DFT results

According to rev-vdW-DF2, tetragonal ZnSn3 (space group I4/mmm, tetragonal) has a formation energy from the elements of 0.07 eV per atom.

According to hybrid DFT (HSE06), AlBN2 (space group Cm) (at 4.5 GPa) has a calculated direct band gap of 4.871 eV.

At the MS-PBEl level, hexagonal Mg3Sc3Cu2 (space group P-62m, hexagonal) shows a density of states within about 0.2 eV of the Fermi energy of 0.939 states/eV per atom.

According to GFN1-xTB (tight binding), wurtzite AlP (space group P63mc, hexagonal) (-1% biaxial strain parallel to (0001)) has a mean atomic volume of 21.2 Å³/atom.

According to DFT (r2SCAN), monoclinic Sr2CaPt3Si6 (space group C2/m, monoclinic) has a softest optical mode frequency at q = 0 (negative if unstable) of 53.68 cm^-1.

At the hybrid DFT (HSE06) level, tetragonal MgAg2SnTe4 (space group I-4, tetragonal) (uniaxial strain ∥ [100]: +2.4%, transverse dimensions constant) shows a calculated direct band gap of 1.081 eV, an E_strain of 2.869 meV atom⁻¹ and an applied uniaxial stress (σ > 0 for tension) of 1.127 GPa.

According to DFT (r2SCAN), rhombohedral MgHg3S2Te2 (space group R3m, rhombohedral) (+2% biaxial strain in (0001), no Poisson relaxation) has a mean distance to the closest neighbouring atom of 2.671 angstrom, a minimum first-shell distance around S of 2.564 angstrom and a longest S bond length in the first coordination shell of 2.690 angstrom.

According to BEEF-vdW, tetragonal Fr3LuF6 (space group I4/m, tetragonal) has a CBM effective mass of 0.43 m₀.

According to r2SCAN+D3(BJ), CdSe (space group Fm-3m) (+2% biaxial strain in the (001) plane) has a density of states within about 0.2 eV of the Fermi energy of 0.170 states/eV per atom, a Fermi-surface average of v_F of 3.110 10⁵ m/s, an E_strain of 6.713 meV atom⁻¹ and a mean in-plane stress σ_∥ (positive = tensile) of 2.490 GPa.

According to DFT (r2SCAN), Sc6AlSnC2 (space group Fm-3m) has a longitudinal sound speed in the polycrystalline material of 7.582 km/s, a shear sound speed (polycrystalline) of 4.781 km/s and a θ_D from the mean sound velocity of 593.0 K.

At the PET-MAD-S 1.6 (machine-learned potential) level, BaCaF4 (space group Cmc21) shows a bulk modulus K of 46 GPa.

According to MS1, cubic NiF3 (space group Pm-3m, cubic) has a mean atomic volume of 12.9 Å³/atom.